First-principles data

[r2SCAN] amorphous InGaZnO4 quenched at 3 K/ps, O atom (bonded to 1 In, 1 Ga and 2 Zn at 1.92 to 2.31 Å), quenched structure 2, no defects (remark: such values missed their lab check; a learned potential made the glass): ¹⁷O quadrupole coupling constant (C_Q) = 1.74 MHz, η (EFG) = 0.75